We ran r2SCAN on HSE06 geometries on a complex of an oxygen-for-nitrogen substitution and a silicon-for-aluminum substitution in w-AlN (charge +1, spin 1/2, about Cs symmetry, nucleus: N with 1 Si at 1.78 Å and 3 Al at 1.91 to 1.95 Å, 1.78 Å from the atom with the most spin) (remark: this charge is never the stable one) and found that its quadrupole coupling eQVzz/h of ¹⁴N is 0.94 MHz and its net spin on the atom (in its Voronoi cell) is 0.079 electrons.
When C on N's site next to Mg on B's site in BN (F-43m) (charge -1, spin 1/2, about C3v symmetry, nucleus: N with 4 B at 1.55 to 1.58 Å, 2.6 Å from the atom with the most spin, mean of 6 alike) is calculated with DD-PBE0 on HSE06 geometries (remark: the sign means little, as η is near 1), the quadrupole coupling eQVzz/h of ¹⁴N is 0.19 MHz.